DFT-PBEsol predicts that the band of the C-H stretch of CH2 bonded to C and N (mixed with the symmetric C-H stretch of CH3 bonded to N; the lower in wavenumber of 2 such; 2 modes per cell) at the reacting site after the step Hf(NEtMe)4 → Hf(NEtMe)3* + NEtMe* on clean Si(100)-p(2×2) with buckled dimers (computational cell 1.2 nm² in area) (remark: not checked against measurements; the product may have lower forms) has an absolute IR intensity A per cell (E-field perpendicular to the surface) of 16 km/mol.